1. film of rock-salt terbium arsenide (100) on hexagonal LaGa$_2$(10-11): r²SCAN+rVV10 work of separation 1.36 J/m², shortest distance across 2.57 Å, contact potential 0.27 eV
2. film of tetragonal niobium phosphide (101) on hexagonal molybdenum ditelluride (0001): r²SCAN+rVV10 (remark: this method failed a lab check: work of separation) work of separation 0.63 J/m²
3. aluminum nitride (000-1) contacted by pentatantalum trisilicide: r²SCAN with HSE06 band edges (remark: this method failed its lab check) electron barrier 2.15 eV, hole barrier 3.45 eV
4. film of B2 YAg(111) on hexagonal boron nitride (0001): r²SCAN+rVV10 shortest distance across 2.85 Å, interface dipole 0.75 eV
5. vertical platinum ditelluride/MoSTe heterostructure of monolayers: r²SCAN+rVV10 with HSE06 band edges (remark: this method failed a lab check: barrier for holes) hole barrier from the lower sheet into the upper -0.285 eV
6. K interstitial at the rough Si(001)/SiO$_2$ interface, 1.69×10¹⁴ per cm²: DFT (r2SCAN) (remark: a nearly equal site gives another shift; energies inside the insulator are largely the cost of charging the slab; a lone dopant may differ; an idealized interface; this method failed its lab check) energy relative to the main interface site (as an interstitial, in the interior of Si) 4.77 eV, energy relative to the main interface site (as an interstitial, in the interface) 0.00 eV, energy relative to the main interface site (as an interstitial, in the interior of SiO2) 0.06 eV
7. K0.5Na0.5NbO3/PbTi0.75Ge0.25O3 on PbTi0.75Ge0.25O3(001): a dielectric-dependent hybrid with spin–orbit coupling hole barrier from the first layer into the second -0.980 eV, theoretical first layer's gap 3.105 eV, theoretical second layer's gap 2.546 eV
8. junction between Al$_{0.125}$Ga$_{0.875}$As and Al$_{0.75}$Ga$_{0.25}$As on GaAs(001): HSE06 with spin–orbit coupling electron barrier from the first layer into the second 0.160 eV, hole barrier from the first layer into the second 0.362 eV, theoretical first layer's gap 1.439 eV, theoretical second layer's gap 1.961 eV
9. film of tetragonal Pd$_4$Se(001) on MoSi2-type TaNi$_2$(110): r²SCAN+rVV10 work of separation 4.21 J/m², shortest distance across 2.44 Å, contact potential -0.10 eV
10. film of α-MoGe$_2$(001) on monoclinic Zn$_3$Mo$_2$O$_9$(001): r²SCAN+rVV10 shortest distance across 1.91 Å, interface dipole -0.12 eV
11. film of trigonal Sb$_2$Te(0001) on hexagonal lanthanum(0001): r²SCAN+rVV10 work of separation 1.88 J/m², shortest distance across 3.02 Å, contact potential 1.02 eV
12. I-42d CuAlSe2(101) on P63/mmc BN(0001): r²SCAN+rVV10 with HSE06 band edges valence offset (film less substrate) 0.70 eV, conduction offset (film less substrate) -2.51 eV
13. P42/mnm TiO2(110) on P42/mnm MgF2(110): r²SCAN+rVV10 work of separation 1.74 J/m², shortest distance across 2.03 Å, interface dipole -0.42 eV
14. orthorhombic ditungsten carbide (010) on a trigonal silica(10-10) substrate: r²SCAN+rVV10 with HSE06 band edges (remark: this method failed a lab check: a barrier's change between two metals on one substrate) electron barrier 2.76 eV, hole barrier 5.10 eV
15. Ir$_3$Tc on an amorphous hafnium silicate substrate: DFT (r2SCAN) (remark: a learned potential made the glass; this method failed a lab check: effective work function on HfO₂) effective work function 5.029 eV
16. film of cubic LuPd(110) on hexagonal Nb$_3$Se$_4$(10-10): r²SCAN+rVV10 work of separation 1.98 J/m², shortest distance across 2.81 Å, contact potential -1.51 eV
17. film of tetragonal copper dialuminide (101) on orthorhombic AuSn$_4$(110): r²SCAN+rVV10 work of separation 1.49 J/m², shortest distance across 2.47 Å, contact potential 0.43 eV
18. indium arsenide (001) contacted by sodium: r²SCAN with HSE06 band edges (remark: this method failed a lab check: a barrier's change between two contacts on one III–V crystal; this method failed a lab check: a barrier's change between two nitrides or other such compounds on Si or Ge) electron barrier -0.88 eV, hole barrier 1.13 eV
19. amorphous SiO2/largely crystalline HfO2 with an oxide layer of 75% C and 25% Lu: DFT (r2SCAN) (remark: a learned potential made the glass) threshold shift -0.466 V, added thickness 3.512 Å, energy per cation from its crystalline oxide -0.017 eV
20. Pm-3m K3OI(100) on I4/mmm Rb2HgO2(110): r²SCAN+rVV10 work of separation 0.46 J/m², shortest distance across 2.84 Å, interface dipole 0.12 eV
21. IrSi on diamond(111): DFT (r2SCAN) interface energy 2.89 J/m²
22. P63/mmc AlTi4N3(0001) on Cmcm BaZnOS(010): r²SCAN+rVV10 (remark: this method failed a lab check: work of separation) work of separation 1.82 J/m²
23. film of titanium disilicide (010) (Fddd) on tetragonal pentatantalum trisilicide (110): r²SCAN+rVV10 work of separation 3.85 J/m², shortest distance across 2.32 Å, contact potential 0.50 eV
24. film of zircon-type gadolinium vanadate (110) on cubic barium selenide (100): r²SCAN+rVV10 work of separation 0.63 J/m², shortest distance across 2.50 Å, interface dipole 1.08 eV